{"compound": "NaCa4(BO3)3", "space_group": "Ama2, No. 40", "method": "r²SCAN", "enthalpy of formation [eV atom⁻¹]": -3.01}
{"compound": "TlSbO3", "space_group": "Fd-3m, No. 227", "method": "r²SCAN+rVV10", "enthalpy of formation [eV atom⁻¹]": -1.38}
{"compound": "Li2Ni3PdGe2", "space_group": "R3m, No. 160", "method": "r²SCAN", "enthalpy of formation [eV atom⁻¹]": -0.37}
{"compound": "Sr3Sn5", "space_group": "Cmcm, No. 63", "method": "r²SCAN", "enthalpy of formation [eV atom⁻¹]": -0.63}